First-principles data

[r2SCAN] Cu2GeTe3 (copper germanium telluride) (space group Imm2), (010) face, slab thickness = 12.6 Å: vacuum work function = 4.67 eV
[PBEsol] Ta2W5Mo (space group Pbam): near-Fermi-level density of states (DOS, window half-width ≈ 0.4 eV) = 0.420 states/eV per atom